Calculated properties

compound	symmetry	case	functional	remark	result
MnSb	-	(11-20) film, about 8 Å thick, with Ti for the outermost Mn	PBEsol	-	average nearest-neighbor distance 2.681 Å; height difference Δz between the highest and lowest atoms 6.228 Å; shortest interatomic distance between a substituted site and the remainder of the film 2.715 Å
Ni₂CoMn	Pmmm	(110) surface plane, 5.9 Å thick	LDA	not the ground state	average nearest-neighbor distance 2.382 Å; slab thickness d between the centres of the outermost atoms 4.291 Å; shortest interatomic distance d_min 2.362 Å